Simulation summary

Re2TaHf (Fm-3m, no. 225) by DFT (r2SCAN) => density 18.18 g/cm³, energy above competing phases 7 meV/atom, cohesive energy 7.79 eV/atom, states at Fermi level 0.54 per eV per atom
InNa5S4 (P2_1/m, no. 11) by DFT (r2SCAN) => volume 23.2 Å³/atom
SrGe4O9 (P321, no. 150), Ag_i center by DFT (r2SCAN) (remark: may include the filling of a band) => binding energy of one added Ag atom -3.34 eV
ZnNdAsO (P4/nmm, no. 129) by r2SCAN+rVV10 (remark: 4f moments left out) => net moment 0.00 μB/atom
Ga3Ti2Zr3 (P6_3/mcm, no. 193) by r2SCAN+rVV10 (remark: the magnetic order is undecided) => largest atomic moment 0.58 μB, magnetisation 0.14 T, size of the spin polarisation at Fermi level 45 %, lead of parallel spins over the best other order 1 meV per magnetic atom
Ti2AlC MAX phase (P63/mmc) by DFT (r2SCAN) => density 4.03 g/cm³, energy above competing phases -13 meV/atom, cohesive energy 5.94 eV/atom, states at Fermi level 0.31 per eV per atom; vs measured: density 4.1 g/cm³ (211 MAX phase)
Ti4CN3 (Pm-3m, no. 221) by DFT (r2SCAN) => net moment 0.00 μB/atom
Ni7Ge4 (Imm2, no. 44), (010) surface, spin polarization neglected by DFT (r2SCAN) => surface energy 1.58 J/m2
Nb2Mn3Co (P63/mmc), (11-22) surface by DFT (r2SCAN) => surface energy 2.37 J/m2
BiMg2O2(AsO4) (Cmcm), (110) surface by r2SCAN+rVV10 => surface energy 1.07 J/m2
BiCdSb (P1, no. 1) by DFT (r2SCAN) => shear modulus 14 GPa, Young's modulus 35 GPa
Zn2PtMn (Pmmn, no. 59), (001) surface by the study of adsorption in BEEF-vdW (on RPBE's structures) => spread of the adsorption energy of O over BEEF-vdW's ensemble 0.27 eV, spread of the adsorption energy of N over BEEF-vdW's ensemble 0.26 eV, spread of the adsorption energy of N less that of O over BEEF-vdW's ensemble 0.16 eV
Ca2Mn3O8 (C2/m), (100) surface, on: anion by DFT (r2SCAN) => adsorption energy of H on an anion -0.41 eV
defect spinel Ti3Zn2O8 by HSE06 (on a learned potential's structures, which DFT didn't relax again where its forces were small, with any size correction from that potential's own relaxations, and in HSE06's lattice) => migration barrier for interstitial H in all three directions, by HSE06 1.107 eV
GaPt2Sr3 (Cmcm, no. 63), (041) surface by DFT (r2SCAN) => work function 2.39 eV
ScGe2 (scandium digermanide) (Cmcm, no. 63), (111) surface by DFT (r2SCAN) => work function 4.14 eV